First-principles data

## Ba2Ni2Al [Immm], on the lattice of Ca2Ni2Al
BEEF-vdW results
N(E) within ~0.2 eV of E_F: 0.732 states/eV per atom

## cobalt titanium oxide CoTiO3 [Pnma, #62], at the lattice parameters of MnTiO3
GW (G0W0 from HSE06) results
calculated bandgap energy: 2.8 eV
measured: unstrained CoTiO3 (R-3): band gap = 2.25 eV

## CsICl6 [R-3]
PET-MAD-S 1.6 (machine-learned potential) results
elastic stiffness constant C44: 4.98 GPa
ν_VRH: 0.255
v_L (polycrystal): 2.354 km/s
transverse acoustic velocity v_T in polycrystalline form: 1.349 km/s
Debye temperature Θ_D from the average sound velocity: 140.3 K

## CeFe2Al3 [P6/mmm]
r2SCAN results
remark: not the ground state; doubtful
heat of formation: -0.3 eV atom⁻¹